Computed values

PdMoHf2 (110) surface (P4/mmm, #123), d_slab = 7.0 Å by r2SCAN meta-GGA → E_vac − EF 4.2 eV